Computed values

At the DFT-r2SCAN level, Hg substituting for Zn at an a-type threading edge dislocation (TED) in hexagonal zinc oxide (ZnO) (space group P63mc) (Burgers vector 1/3⟨11-20⟩, line along [0001], glide plane (1-100), core structure: 8 ring, one defect per 10.4 Å of line) shows a nearest-neighbour distance of Hg in the bulk, charge state 0 of 2.23 Å, a net charge on the mercury atom from Löwdin population analysis, for the bulk defect with total charge 0 of 1.27 e and a defect-induced volume change upon relaxation in the bulk, charge 0 of 9.3 Å³.